compound & space group & system & method & result \\
\hline
ZnGeN2 & P-6m2, hexagonal & - & rev-vdW-DF2 & cell parameter a 3.261 Å; lattice constant c 5.710 Å; crystal density 5.241 g/cm³; mean NN distance 1.883 Å \\
K2NaMn2F7 & I4/mmm, tetragonal & - & PBE+U & cell parameter a 4.225 Å; lattice constant c 21.71 Å \\
ordered Ge0.25Si0.75O2 & P-4m2, tetragonal & under an applied pressure of 3 GPa & DFT-PBE & cell parameter a 5.320 Å; lattice constant c 7.565 Å; crystal density 2.209 g/cm³; mean NN distance 1.613 Å; shortest bond length from Ge to its first coordination sphere 1.709 Å; distance from germanium to the furthest atom in its first coordination sphere 1.709 Å \\
AlB5N4P2 & P3m1, trigonal & - & PBE+D3(BJ) & cell parameter a 2.682 Å; lattice constant c 21.00 Å; crystal density 2.525 g/cm³; mean NN distance 1.654 Å \\
ZrVSiGe & Pmm2, orthorhombic & -2.4% isotropic strain within the (001) plane & DFT-PBEsol & cell parameter a 3.412 Å; lattice parameter b 3.833 Å; lattice constant c 4.818 Å; crystal density 6.401 g/cm³; mean NN distance 2.597 Å; shortest bond length from Ge to its first coordination sphere 2.584 Å \\
Mn6BiO8 & Fm-3m, cubic & - & PBE+U & cell parameter a 9.856 Å \\
Ir5Sn7 & I4mm & -3% biaxial strain in the (001) plane & DFT-PBE & cell parameter a 8.405 Å; lattice constant c 6.713 Å; crystal density 12.55 g/cm³; mean NN distance 2.629 Å; shortest bond length from Sn to its first coordination sphere 2.576 Å; distance from tin to the furthest atom in its first coordination sphere 3.356 Å \\
BaSrZr2S6 & P-6m2 & at 0.5 GPa & DFT-PBE & cell parameter a 6.822 Å; lattice constant c 6.220 Å; crystal density 3.973 g/cm³; mean NN distance 2.728 Å; shortest bond length from Ba to its first coordination sphere 3.412 Å; distance from barium to the furthest atom in its first coordination sphere 3.650 Å \\
ZrSiC2 & R3m, rhombohedral & uniaxial [0001] strain of +1.6% & DFT-PBEsol & cell parameter a 3.274 Å; lattice constant c 17.16 Å; crystal density 4.484 g/cm³; mean NN distance 1.981 Å; shortest bond length from Zr to its first coordination sphere 2.117 Å; distance from zirconium to the furthest atom in its first coordination sphere 2.273 Å \\
Ni4AuCuSn2 & R-3m, rhombohedral & - & DFT-PBEsol & cell parameter a 4.236 Å; lattice constant c 20.91 Å; crystal density 11.23 g/cm³; mean NN distance 2.535 Å; shortest bond length from Cu to its first coordination sphere 2.505 Å; distance from copper to the furthest atom in its first coordination sphere 2.578 Å \\
Li2MnFeO4 & P2, monoclinic & - & DFT-PBEsol & cell parameter a 2.862 Å; lattice parameter b 5.902 Å; crystal density 4.522 g/cm³; mean NN distance 1.970 Å; cell angle beta (conventional cell) 90.45 °; shortest bond length from Fe to its first coordination sphere 1.906 Å \\
WMo6 & Fmmm, orthorhombic & -1% isotropic strain within the (010) plane & DFT-PBEsol & cell parameter a 3.101 Å; lattice parameter b 4.473 Å; lattice constant c 30.75 Å; crystal density 11.83 g/cm³; mean NN distance 2.686 Å; shortest bond length from W to its first coordination sphere 2.698 Å \\
KLaZr2O6 & I-42m & - & DFT-PBE & cell parameter a 5.780 Å; lattice constant c 8.458 Å; crystal density 5.365 g/cm³; mean NN distance 2.216 Å; shortest bond length from Zr to its first coordination sphere 2.113 Å; distance from zirconium to the furthest atom in its first coordination sphere 2.114 Å \\
Al8C3Si3 & Cm, monoclinic & +1% isotropic strain within the (001) plane & DFT-PBEsol & cell parameter a 19.35 Å; lattice parameter b 3.514 Å; lattice constant c 6.206 Å; crystal density 2.650 g/cm³; mean NN distance 2.121 Å; shortest bond length from Si to its first coordination sphere 2.433 Å \\
Ru5Cu2Al7 & P4/mmm, tetragonal & +2.4% isotropic strain within the (001) plane & DFT (r2SCAN) & cell parameter a 3.094 Å; lattice constant c 19.88 Å; crystal density 7.167 g/cm³; mean NN distance 2.583 Å; shortest bond length from Ru to its first coordination sphere 2.534 Å; distance from ruthenium to the furthest atom in its first coordination sphere 3.094 Å \\
Nb2WVO8 & Cmm2, orthorhombic & -1.5% isotropic strain within the (001) plane & DFT (r2SCAN) & cell parameter a 6.617 Å; lattice parameter b 6.745 Å; lattice constant c 5.957 Å; crystal density 6.852 g/cm³; mean NN distance 1.951 Å; shortest bond length from W to its first coordination sphere 1.933 Å \\